{"formula": "YZrCl2", "sg": "R3m", "xc": "PBE+D3(BJ)", "a [angstrom]": 3.533, "c-axis length [angstrom]": 27.31, "density [g cm⁻³]": 4.237, "nearest-neighbor distance averaged over all atoms [angstrom]": 2.687, "mean interlayer d-spacing [angstrom]": 9.103}
{"formula": "GeSiO4", "sg": "Pmmm", "case": "neutral Si-on-Ge antisite (site 2 of 2), 36-atom cell", "xc": "HSEsol", "theoretical largest gap near EF [eV]": 5.005, "theoretical energy gap between occupied and unoccupied states [eV]": 5.005}